Calculated properties

beta-silicon nitride (P6$_{3}$/m, No. 176), carbon substituting for nitrogen adjacent to magnesium substituting for silicon, charge -1, on the N site with 3 Si at 1.73 Å | r²SCAN (remark: such values missed their lab check) | initial-state N 1s core-level binding-energy shift relative to the perfect crystal (single atom 2.2 Å from the defect center, lower value of the 2 inequivalent sites at that distance) -2.29 eV | N 1s BE shift vs. defect-free bulk in the initial-state approximation (single atom 2.2 Å from the defect centre, higher-valued of 2 environments at this distance) 2.10 eV | N 1s XPS binding energy shift from the pristine host (initial-state approximation, one atom 2.4 Å away from the defect center) -2.22 eV | N 1s XPS binding energy shift from the pristine host (initial-state approximation, one atom 2.7 Å away from the defect center) -2.21 eV | N 1s XPS binding energy shift from the pristine host (initial-state approximation, one atom 2.8 Å away from the defect center) -0.49 eV | N 1s XPS binding energy shift from the pristine host (initial-state approximation, one atom 3.1 Å away from the defect center) -0.61 eV